First-principles data

La2Pd2GeAs (P-6m2)
functional: r2SCAN
remark: without LO-TO splitting
highest Γ-point phonon frequency: 210 1/cm

CaYCo2Ge2 (P-3m1)
functional: PET-OMat-S (machine-learned potential)
remark: doubtful: it relaxed to a cell whose proportions differ from the given one's by over 8%; without LO-TO splitting
highest Γ-point phonon frequency: 272 1/cm

LaIrSiC (P4/nmm)
functional: HSE06
remark: without LO-TO splitting
highest Γ-point phonon frequency: 849 1/cm

ordered Cd<sub>0.25</sub>Zn<sub>0.75</sub>Te (R3m, no. 160), +3% uniaxial strain along [11-20]
functional: PBEsol
remark: without LO-TO splitting
highest Γ-point phonon frequency: 191 1/cm